Simulation summary

r2SCAN+rVV10 gives monoclinic ZrSn₂O₆ (zirconium tin oxide) (P2₁/c) a magnetic moment of 0.00 μB per atom. r2SCAN+rVV10 predicts that VNi3P3 (P21/m) has a magnetic moment of 0.03 μB per atom. r²SCAN predicts that HfNi2N (P2/c) (remark: the magnetic order is undecided) has a magnetic moment of 0.27 μB per atom. r²SCAN predicts that monoclinic Cu₄Si₃ (copper silicide) (P2₁/m) has a cell volume per atom of 14.1 Å^3/atom. r²SCAN gives hexagonal Y₂ScZrO₅N (P6̄m2) a theoretical density of 4.91 g/cm3, an E_compound − E_competing phases of 32 meV per atom and an atomization energy per atom of 7.18 eV atom⁻¹. r²SCAN predicts that monoclinic Li₂SrCr₂Se₅ (lithium strontium chromium selenide) (C2/m) has a theoretical density of 4.75 g/cm3, an E_compound − E_competing phases of 87 meV per atom and an atomization energy per atom of 3.74 eV atom⁻¹. the RPA on a second structure type (on r2SCAN's orbitals) predicts that zinc blende MnSe (F4̄3m) (type: rock salt) has a ΔE_RPA (rock salt − this phase) of -24 meV per atom and a magnitude of the RPA total-energy difference relative to the rocksalt (B1) phase of 24 meV per atom. r²SCAN gives rhombohedral Ni₆MnFe₂Si₃O₁₆ (R3m) a theoretical density of 5.27 g/cm3, an E_compound − E_competing phases of 30 meV per atom and an atomization energy per atom of 5.47 eV atom⁻¹. PBEsol+DMFT at 600 K with a fixed double counting gives Re2MnB (Cmcm) (double counting: fixed, kelvin: 600) a percentage of magnetic-ion-derived states at the poorer edge of the DMFT gap E_g, reported as 0 if E_g is zero or set by a wide band of 0.00 %. r²SCAN gives orthorhombic CuVN₂ (copper vanadium nitride) (Pna2₁) a cell volume per atom of 10.9 Å^3/atom. r²SCAN gives the (11̄0) surface plane of triclinic V₁₂Cu₃Ga₄AlN₄ (P1) an E_surf of 2.41 J/m^2. HSE06 gives triclinic NO₂ (P1) a computed min. direct gap of 3.49 eV. r²SCAN predicts that ZrCo4Cd (F-43m) has a largest atomic magnetic moment of 1.75 Bohr magnetons and a lowest energy among non-FM spin configurations, referenced to FM of 45 meV per magnetic atom. r²SCAN predicts that trigonal YSi₅ (yttrium silicide) (P3) has a magnetic moment of 0.00 μB per atom. r²SCAN predicts that GeRu2O5 (Cmc21) has a largest atomic magnetic moment of 0.99 Bohr magnetons, a magnetisation μ_0M of 0.04 T and an absolute DOS spin polarization at E_F of 11 %. r2SCAN+rVV10 gives monoclinic Cu₂Ge₂Te₃ (Cm) a theoretical density of 6.01 g/cm3, an E_compound − E_competing phases of 27 meV per atom, an atomization energy per atom of 3.48 eV atom⁻¹ and a N(E_F) of 0.13 per eV per atom. r²SCAN gives orthorhombic CaFe₂ScN₃ (calcium iron scandium nitride) (Pmmn) a ΔH_f of -1.00 eV atom⁻¹. PBEsol+DMFT at 600 K with a fixed double counting, paramagnetic gives rhombohedral V-Mn-Ga compound V₃Mn₄Ga (R3̄m) a PM-state E_gap (DMFT) of 0.0 eV, a correlation-induced mass enhancement calculated with DMFT of 1.90, a γ_DMFT per f.u. of 39.6 mJ/(mol K²), a largest equal-time local moment ⟨m_z²⟩^(1/2) from dynamical mean-field theory (DMFT) of 2.23 Bohr magnetons and a largest long-time local moment (z component, paramagnetic DMFT) of 0.80 Bohr magnetons. r²SCAN predicts that monoclinic AlGe₅ (aluminum germanide) (C2/m) has a magnetic moment of 0.00 μB per atom. r²SCAN gives BaWF8 (Pmma) a ΔH_f of -3.29 eV atom⁻¹. r2SCAN+U+rVV10 gives FeTa2WO6F6 (R-3) a shear modulus μ of 40.3 GPa and a Young modulus of 79.5 GPa. r2SCAN+rVV10 predicts that trigonal Pt₂Ga₂Te₅ (platinum gallium telluride) (P3m1) has a cell volume per atom of 26.2 Å^3/atom. r2SCAN+U predicts that monoclinic Mn₂Au₂O₅ (manganese gold oxide) (C2/m) has a largest atomic magnetic moment of 2.51 Bohr magnetons, a magnetisation μ_0M of 0.00 T, an absolute DOS spin polarization at E_F of 0.00 % and a lowest energy among non-FM spin configurations, referenced to FM of -57 meV per magnetic atom. r²SCAN gives MnNiAs (P63mc) a cell volume per atom of 14.2 Å^3/atom. r²SCAN gives tetragonal PIO₄ (I4̄) a shear modulus μ of 32 GPa and a Young modulus of 78 GPa. r2SCAN+U+rVV10 predicts that trigonal CoInTeO₅ (P3) (remark: the magnetic order is undecided) has a largest atomic magnetic moment of 2.66 Bohr magnetons, a magnetisation μ_0M of 0.00 T and a lowest energy among non-FM spin configurations, referenced to FM of -5 meV per magnetic atom. r2SCAN+U gives triclinic Mn₂MoO₆ (manganese molybdenum oxide) (P1̄) a cell volume per atom of 13.7 Å^3/atom. r2SCAN+rVV10 predicts that trigonal BiMoS₃ (bismuth molybdenum sulfide) (P3) has a ΔH_f of -0.70 eV atom⁻¹. r2SCAN+rVV10 gives orthorhombic Fe₂ZrS₇ (iron zirconium sulfide) (Pmn2₁) a theoretical density of 4.28 g/cm3, an E_compound − E_competing phases of 69 meV per atom and an atomization energy per atom of 4.58 eV atom⁻¹. r²SCAN gives the (11-3) surface of Ni2Pd7Sb (C2/m) a vacuum work function of 4.80 eV. r2SCAN+rVV10 gives zinc blende HgS a theoretical density of 7.54 g/cm3, an E_compound − E_competing phases of 42 meV per atom, an atomization energy per atom of 2.11 eV atom⁻¹ and a N(E_F) of 0.00 per eV per atom. In experiments on HgS (F-43m), the density is 7.7 g/cm³ (metacinnabar (α', cubic)) and the cohesive energy is 95 kcal/mol (four-coordinate structure). r2SCAN+U gives post-perovskite Fe₂O₃ (Cmcm) a ΔH_f of -1.53 eV atom⁻¹. In the lab, Fe2O3 (α, R-3c) shows a formation enthalpy of -824.2 kJ/mol (298 K).